formula  space group  functional  remark  highest zone-center phonon frequency [cm⁻¹]
rhombohedral Te2As2Se  R-3m  PET-MAD-S 1.6+D3(BJ) (machine-learned potential)  without LO-TO splitting  226